formula, system, functional, remark, result
amorphous indium gallium zinc oxide with an atomic ratio of In:Ga:Zn = 1:2:1, "O atom (bonded to 1 In, 1 Ga and 1 Zn; to 1 In, 2 Ga and 1 Zn without the defect; 2.27 Å from the defect) at an O vacancy (charge +2; the missing O was bonded to 1 Ga and 3 Zn; nearest metals Zn at 2.2 Å, Zn at 2.4 Å, Ga at 2.7 Å, Zn at 2.9 Å and In at 3.5 Å)", HSE06 on r²SCAN geometries, such values missed their lab check; a learned potential made the glass, ¹⁷O quadrupolar coupling constant C_Q 5.02 MHz
elementary step CH3C(C)O* + O* → CH2C(C)O* + OH* on Mo(321), -, harmonic transition-state theory on optB88-vdW//rev-vdW-DF2, the same calculation in rev-vdW-DF2 missed its lab check on barriers, "log10 of the site-normalized forward rate constant in s⁻¹ at unit coverages, 200 °C -0.1; log10 of the site-normalized forward rate constant in s⁻¹ at unit coverages, 300 °C 2.1; log10 of the site-normalized forward rate constant in s⁻¹ at unit coverages, 400 °C 3.6; log10(k_rev/s⁻¹) at 300 °C, per site at unit coverages 7.7"
the aqueous equilibrium [Sn(NH3)(H2O)5]²⁺ + NH3 ⇌ [Sn(NH3)2(H2O)2]²⁺ + 3 H2O, -, ωB97M-V/C-PCM//B3LYP-D4 with no outer waters, the same calculation in ωB97M-V/SMD missed its lab check, log K for binding at 25 °C 4.8
InGaZnO4 (amorphous), "In atom (with a share of the trapped electrons; neighbours O at 2.08, 2.17 and 2.26 Å; nearest metal Ga at 2.64 Å; 1.57 Å from the defect) at an O vacancy holding one H (charge -1; as H on metal; the missing O was bonded to 1 In, 1 Ga and 1 Zn; nearest metals In at 1.6 Å, Ga at 1.7 Å, Zn at 2.5 Å, Zn at 2.7 Å and Ga at 3.7 Å)", DFT (r2SCAN), "not checked against measurements; a learned potential made the glass; metals trap two of the electrons, and in HSE06 such forms are almost never as stable as charge +1; without the cell's charged background, about 0.2 eV higher per unit of positive charge; with the core hole its sign may differ", "In 1s binding energy shift in the initial-state approximation, relative to the In mean in the pristine film 0.43 eV; initial-state In 1s core-level binding energy shift relative to the same atom in the defect-free structure 0.04 eV"
a free-standing (11-20) film of 10 cation layers cut from wurtzite (P63mc) AlN, with 4 H2O taken up on each face per 27 Å² cell, one-shot HSE06 on r²SCAN+rVV10 orbitals and geometries, not checked against measurements; some molecules are loosely bound and turn easily; sensitive to the arrangement of H, "IE shift vs. bare film (from bulk Ev, avg. of both faces) 0.92 eV"
CH3CH2CH2C adsorbed on Si-terminated HfSi(210) (axes b < c < a), -, r²SCAN+rVV10//rev-vdW-DF2, the same calculation in rev-vdW-DF2 missed its lab check, "E_f (vs. CH4(g), H2(g)) 3.05 eV"
"TaN(100) (cubic, clean, distorted)", "surface Ta atom (bonded to 4 N, and to O of the adsorbate; level with the adsorbate-free surface's top heavy atom) beside reacted O3 (split into 3 × O (on Ta)), adsorbed at an areal density of 0.65/nm²", RPBE ΔSCF on r²SCAN+rVV10 geometries, "its lab check passed, but had no case like this; the thin slab distorts; the surface is metastable, as it has a lower form; the slab is probably too thin, so it may be 0.4 eV off; other products may be lower", Ta 4f7/2 chemical shift referenced to the substrate's own Ta 4f7/2 line 0.26 eV
"(Mg, H) co-doped anatase TiO2 (1 Mg_Ti + 2 H_i in 8 f.u.)", "lowest-energy configuration found, zero stress, space group P1", r²SCAN+rVV10, not checked against measurements, ⟨Ti–X⟩ bond length 1.943 Å; length of the shortest bond to any titanium atom 1.840 Å; effective co-ordination number of titanium 5.8; maximum atomic displacement of Ti relative to its ideal position 0.14 Å; ⟨Mg–X⟩ bond length 2.036 Å; length of the shortest bond to any magnesium atom 2.003 Å
"HfO2:Ce (Pca2₁, Ce on 6.25% of cation sites)", "ε_biax = +3%, (111) film, one Hf30Ce2O64 SQS, monodomain, axes: 1 long, 3 along P (P = 0 in fluorite)", DFT (PBEsol), not checked against measurements, piezoelectric stress coefficient e31 -3.53 C m⁻²; piezoelectric stress coefficient e32 -2.14 C m⁻²; piezoelectric stress coefficient e15 -0.58 C m⁻²; piezoelectric stress coefficient e24 0.72 C m⁻²
neutral N atom interacting with a neutral I atom in vacuum, "energies in the center-of-mass system, collision at zero impact parameter, lowest state found", scalar-relativistic MP2, not checked against measurements, distance of closest approach r0 at E = 1 eV 1.569 Å; distance of closest approach r0 at E = 3 eV 1.492 Å; distance of closest approach r0 at E = 10 eV 1.346 Å; distance of closest approach r0 at E = 30 eV 1.164 Å; distance of closest approach r0 at E = 100 eV 0.922 Å; distance of closest approach r0 at E = 300 eV 0.677 Å
interstitial H in non-crystalline In-Zn oxide of metal ratio In:Zn = 1:3, "in charge state +1, bonded as H–O(Zn)3 with O–Zn distances 2.03, 2.04, 2.09 Å, next O 1.65 Å from H", DFT (r2SCAN), a learned potential made the glass; this method's wavenumbers just missed their lab check, "ω(O-H), harmonic stretch 2952 cm⁻¹; bond length d(O-H) 1.003 Å; Bader charge of H 0.60 e"
cubic gallium monophosphide, Ta_Ga center, hybrid DFT (HSE06), "spin-orbit coupling matters here, and is left out; less sure for a partly filled d or f shell", (+1/0) defect level above the top of the valence band 0.81 eV; (+1/0) defect level below the bottom of the conduction band 1.45 eV; (0/-1) defect level above the top of the valence band 2.09 eV; (0/-1) defect level below the bottom of the conduction band 0.17 eV